PBEsol predicts that Ir8Ni (I4/mmm) has a near-Fermi-level density of states (DOS, window half-width ≈ 0.2 eV) of 1.090 states/eV per atom.

BEEF-vdW predicts that LuSeH (P-6m2) has a calculated lowest direct band-gap energy E_dir of 2.116 eV.

r²SCAN predicts that SrAl2PtO6 (R-3) has an E_f of -2.56 eV/atom.

LDA+SOC gives Co2PtPd (P4/mmm) (treated as non-magnetic) a calculated band gap of 0.00 eV.

MACE-MPA-0 (machine-learned potential) predicts that NaTiTa2O6 (Fm-3m) (remark: without LO-TO splitting) has a highest phonon wavenumber at q = 0 (without LO–TO splitting) of 861 cm-1.

PBEsol gives Hf4CN (Cmmm) a near-Fermi-level density of states (DOS, window half-width ≈ 0.2 eV) of 0.480 states/eV per atom.

BEEF-vdW gives BaIrGa2 (P63/mmc) (remark: doubtful: it includes the strain energy of another functional's geometry) an energy per atom referenced to the Cmcm structure of 19.36 meV atom⁻¹.

PBEsol gives Nb4AlGa (Cmmm) a near-Fermi-level density of states (DOS, window half-width ≈ 0.2 eV) of 1.010 states/eV per atom.

HSE12s predicts that HfSn2PtS8 (C2/m) has a calculated lowest direct band-gap energy E_dir of 1.671 eV.

r2SCAN+rVV10 predicts that Ag4BaAs2 (R-3m) (remark: doubtful: it includes the strain energy of another functional's geometry) has an E_f of -0.40 eV/atom.

MACE-MPA-0 (machine-learned potential) predicts that Ru3OsTe4Se4 (C2/m) (uniaxial strain ε = +0.75% along [100]) has a strain energy of 0.379 meV atom⁻¹ and a stress along the uniaxial loading direction (positive for tension) of 0.751 GPa.

PBEsol gives LiMnBi (P4/nmm) (remark: doubtful: the gap is so narrow that the bands may be inverted) a hole conductivity effective mass (directional harmonic mean) of 0.365 m0.

PBEsol predicts that Ti2AgAl3 (P63/mmc) has an E_f of -0.31 eV/atom.

vdW-DF predicts that Sc4ZnCdGa2 (P4/mmm) has a near-Fermi-level density of states (DOS, window half-width ≈ 0.2 eV) of 0.735 states/eV per atom.

HSE06+D3(BJ) gives C5H11NO2 (P21/c) (P = 6 GPa) a calculated band gap of 7.43 eV.

HSE06 predicts that AuSi4Sb2 (C2/m) ((001) biaxial strain, ε = -1%) has a near-Fermi-level density of states (DOS, window half-width ≈ 0.2 eV) of 0.221 states/eV per atom, a strain energy of 2.293 meV atom⁻¹ and a half-trace of the in-plane stress tensor (compression negative) of -1.757 GPa.

AM05 predicts that TiFeCoIn (F-43m) has a near-Fermi-level density of states (DOS, window half-width ≈ 0.2 eV) of 0.307 states/eV per atom and a Fermi velocity averaged over the Fermi surface of 2.170 10⁵ m/s.

HSE06+D3(BJ) predicts that SnF3Br (Pmmn) has a calculated lowest direct band-gap energy E_dir of 3.505 eV.

r²SCAN gives Y3ZrRh4 (P4/mmm) ((001) biaxial strain, ε = -1%) (remark: doubtful) a strain energy of 3.104 meV atom⁻¹.

PBEsol gives Ca2NiLi3Ga4 (P-4m2) a lowest optical phonon frequency at Γ (imaginary shown as negative) of 50.80 cm-1.

r²SCAN predicts that Hf7AlC2N2 (Pmm2) (P = 12 GPa) has a cell length a of 3.213 Å, a unit-cell edge length b of 7.452 Å, a c-axis length of 7.223 Å, a ρ_calc of 12.76 g/cm^3, a ⟨dNN⟩ of 2.141 Å and a shortest center-to-vertex distance in the Hf coordination polyhedron of 2.142 Å.

r²SCAN gives Rh2NiAl4 (R-3m) ((0001) biaxial strain, ε = -4.5%) a cell length a of 3.955 Å, a c-axis length of 20.93 Å, a ρ_calc of 6.543 g/cm^3, a ⟨dNN⟩ of 2.444 Å, a shortest center-to-vertex distance in the Al coordination polyhedron of 2.399 Å and a distance from Al to its farthest first-shell neighbor of 2.941 Å.

r2SCAN+rVV10 predicts that RhCu2Al4 (C2/m) has a calculated band gap of 0.00 eV.

BEEF-vdW predicts that Sr2Cu2TiSe5 (C2/m) has a near-Fermi-level density of states (DOS, window half-width ≈ 0.2 eV) of 0.234 states/eV per atom.

MACE-MPA-0 (machine-learned potential) gives Rh4CuAl5 (P4/mmm) an E_f of -0.92 eV/atom.

PET-MAD-S 1.6 (machine-learned potential) predicts that Cs2NaRhF6 (Fm-3m) has an E_f of -2.67 eV/atom.

HSE06+BSE predicts that RbKH2S2O6 (P1) has a ground-state direct-exciton binding energy of 2.278 eV, a lowest dipole-allowed exciton energy of 4.407 eV and a n_BSE(589 nm) of 1.683.

PET-OMAD-S (machine-learned potential) gives CaPdCuGa2 (I-4m2) a c44 of 26.47 GPa, a ν (Hill average) of 0.380, a longitudinal wave velocity of the polycrystalline aggregate of 3.970 km/s, a polycrystalline shear wave velocity of 1.744 km/s and a Debye temperature derived from elastic moduli of 224.1 K.

r²SCAN predicts that Zn4Hg3Se3Te4 (R3m) (-2% biaxial strain in the (0001) plane) has a calculated band gap of 0.00 eV.

SevenNet-l3i5 (machine-learned potential) predicts that PdNi2Co2In (P3m1) has a lowest optical phonon frequency at Γ (imaginary shown as negative) of 58.97 cm-1.

r²SCAN predicts that bismuth tantalate (BiTaO4) (P2/c) has a ρ_calc of 9.388 g/cm^3, a ⟨dNN⟩ of 2.011 Å, a cell length a of 5.281 Å, a unit-cell edge length b of 5.664 Å, a c-axis length of 5.404 Å and a β angle of the conventional unit cell of 96.56 °. In experiments on BiTaO4 (phase not stated), the density is 9.149 g/cm³ (from XRD lattice parameters).

r²SCAN predicts that Ta4CrC4 (I4/m) (remark: doubtful: a missing or small moment may come from starting with too little spin, or none) has a ρ_calc of 13.07 g/cm^3, a ⟨dNN⟩ of 2.099 Å, a cell length a of 6.870 Å, a c-axis length of 4.434 Å and an average Cr-site bond length (4 nearest neighbors) of 2.116 Å.